Formula, System, Theory, Remark, Valence band maximum below the vacuum level [eV]
MoTe2, sheet, LAK, -, 4.92
MoSe₂, atomically thin sheet, RPBE, -, 5.23
AgP₂BiTe₆, atomically thin sheet, PW91, doubtful, 5.30
WMo2S6, sheet, rev-vdW-DF2, -, 5.89
Bi₂GaSbTe₆, atomically thin sheet, HSE06, -, 5.43
GeSb₂SeTe₃, "atomically thin sheet, +1% uniaxial strain along a shortest lattice vector", r²SCAN+rVV10, doubtful, 6.04
W2S3Se, sheet, HSEsol, doubtful, 5.76
Ga4SeS5, "sheet, on the lattice of Sc4SeS5", PBE, doubtful, 5.97
Hf₃S₅Te, atomically thin sheet, HSE06@PBE, -, 6.31
MoWTe₄, "atomically thin sheet, +1.5% biaxial strain in its plane", optB88-vdW, -, 4.36
HfTiS₂Se₂, "atomically thin sheet, +2% biaxial strain in its plane", PBE, -, 5.57
HfSe₂, atomically thin sheet, PBE, -, 5.58